Computed values

Within SCAN, hexagonal LuSH (P-6m2) is found to have a V/N of 14 A^3/atom. CrFeCoSi (F-43m) was studied in PET-OMat-S (machine-learned potential) (remark: without LO-TO splitting), where its top zone-centre optical mode equals 322 cm⁻¹. Within PET-MAD-S 1.6 (machine-learned potential), GeSi3 (P-4m2) (at 1 GPa) is found to have a directionally averaged lattice thermal conductivity κ_L at room temperature of 87.67 W/m-K, a κ_L (⊥ c, 300 K) of 93.71 W/m-K, a c-axis phonon thermal conductivity κ_ph at room temperature of 75.58 W/m-K and an isotopically pure lattice thermal conductivity κ_pure at room temperature, averaged over x, y and z of 97.90 W/m-K. In experiments on Si0.75Ge0.25 (alloy, amorphous), the thermal conductivity is 0.76 W/(m K) (film, differential 3-omega). Sc2GaP (Cmcm) was studied in DFT (PBEsol), where its B_0 equals 90 GPa. hexagonal Ba2NiZnAs2 (P-6m2) was studied in DFT (PBEsol), where its density of states N(E) averaged over approximately E_F ± 0.2 eV equals 0.599 states/eV per atom, its Hill shear modulus equals 32.15 GPa, its Young's modulus (Voigt–Reuss–Hill average) equals 80.64 GPa, its C11 equals 108.6 GPa, its C12 equals 42.83 GPa and its C13 equals 29.15 GPa. cubic ZrMnCoGe (F-43m) (biaxial ε_∥ = -1.5%, (001) plane) was studied in r2SCAN+rVV10, where its V/N equals 13 A^3/atom. tetragonal FeCoNi2 (P4/mmm) was studied in MACE-MPA-0 (machine-learned potential), where its E_f equals -0.1 eV atom⁻¹. orthorhombic ordered CdS0.75Te0.25 (Pmn2_1) was studied in HSE06 hybrid DFT, where its theoretical band-gap energy equals 1.9 eV.